Calculated properties

RhPdZnGa in P4mm, no. 99 by r2SCAN → unscreened Drude plasma frequency ħω_p 5.53 eV, smallest eigenvalue of the unscreened plasma frequency tensor 4.81 eV, lowest plasmon energy ħω_pl 13.92 eV, Q_LSP (−ε′/ε″) at 633 nm 0.20, total solar absorptance of an opaque surface 42 %, T_lum (film thickness 10 nm) 34 %
YRuB in P-6m2, no. 187 by r2SCAN → unscreened Drude plasma frequency ħω_p 3.84 eV, smallest eigenvalue of the unscreened plasma frequency tensor 3.41 eV, lowest plasmon energy ħω_pl 10.47 eV, total solar absorptance of an opaque surface 42 %, T_lum (film thickness 10 nm) 22 %, hyperbolic bandwidth 0.00 eV
IrPd3Al4 in R3, no. 146 by r2SCAN → unscreened Drude plasma frequency ħω_p 4.19 eV, smallest eigenvalue of the unscreened plasma frequency tensor 3.77 eV, lowest plasmon energy ħω_pl 19.48 eV, total solar absorptance of an opaque surface 47 %, T_lum (film thickness 10 nm) 30 %, hyperbolic bandwidth 0.00 eV
SrPt3Au9 in C2/m, no. 12 by r2SCAN → unscreened Drude plasma frequency ħω_p 4.22 eV, smallest eigenvalue of the unscreened plasma frequency tensor 3.67 eV, Q_LSP (−ε′/ε″) at 633 nm 0.18, total solar absorptance of an opaque surface 40 %, T_lum (film thickness 10 nm) 25 %, hyperbolic bandwidth 0.00 eV
CaHfNi4Si4 in P4/mmm by r2SCAN → unscreened Drude plasma frequency ħω_p 4.67 eV, smallest eigenvalue of the unscreened plasma frequency tensor 4.55 eV, lowest plasmon energy ħω_pl 17.82 eV, Q_LSP (−ε′/ε″) at 633 nm 0.23, total solar absorptance of an opaque surface 42 %, T_lum (film thickness 10 nm) 38 %
Co8Au in I4/mmm by r2SCAN → unscreened Drude plasma frequency ħω_p 6.43 eV, smallest eigenvalue of the unscreened plasma frequency tensor 6.26 eV, Q_LSP (−ε′/ε″) at 633 nm 0.57, total solar absorptance of an opaque surface 28 %, T_lum (film thickness 10 nm) 21 %, hyperbolic bandwidth 0.00 eV
LaRuGa4 in Pmma, no. 51 by r2SCAN → unscreened Drude plasma frequency ħω_p 3.52 eV, smallest eigenvalue of the unscreened plasma frequency tensor 3.14 eV, lowest plasmon energy ħω_pl 14.10 eV, total solar absorptance of an opaque surface 46 %, T_lum (film thickness 10 nm) 19 %, hyperbolic bandwidth 0.00 eV
NbPd6Al in P4/mmm, no. 123 by r2SCAN → unscreened Drude plasma frequency ħω_p 2.47 eV, smallest eigenvalue of the unscreened plasma frequency tensor 2.38 eV, total solar absorptance of an opaque surface 37 %, T_lum (film thickness 10 nm) 10 %, hyperbolic bandwidth 0.00 eV, mean ε2 over 800–2500 nm (interband only, no Drude term) 40